DFT results

| Crystal | Space group | Case | Theory | Remark | Initial-state chemical shift of the carbon 1s binding energy for one atom 2.1 Å from the centre of the defect, referenced to the perfect lattice [eV] | Initial-state chemical shift of the carbon 1s binding energy for one atom 2.2 Å from the centre of the defect, referenced to the perfect lattice [eV] | Initial-state chemical shift of the carbon 1s binding energy for one atom 2.3 Å from the centre of the defect, referenced to the perfect lattice [eV] | Initial-state C 1s core-level binding-energy shift relative to the perfect crystal, averaged over 2 atoms 2.6 Å from the defect center [eV] | Initial-state chemical shift of the carbon 1s binding energy for one atom 2.7 Å from the centre of the defect, referenced to the perfect lattice [eV] | Initial-state chemical shift of the carbon 1s binding energy for one atom 2.8 Å from the centre of the defect, referenced to the perfect lattice [eV] |
|---|---|---|---|---|---|---|---|---|---|---|
| C | Fd-3m | C_{i}–H_{i} pair, charge -1 | r²SCAN | such values missed their lab check | -0.66 | -0.52 | -0.52 | -0.95 | -1.77 | -0.70 |